{"formula": "wurtzite LaN", "sg": "P63mc", "xc": "DFT-r2SCAN", "shear modulus [GPa]": 21, "Young's modulus [GPa]": 58}
{"formula": "Sc3Mo4", "sg": "I4/mmm", "xc": "DFT-PBEsol", "shear modulus [GPa]": 61, "Young's modulus [GPa]": 156}
{"formula": "cubic Ba3BiO", "sg": "Pm-3m", "xc": "DFT-r2SCAN", "shear modulus [GPa]": 23, "Young's modulus [GPa]": 58}
{"formula": "orthorhombic NaO3", "sg": "Imm2", "xc": "DFT-r2SCAN", "shear modulus [GPa]": 12, "Young's modulus [GPa]": 32}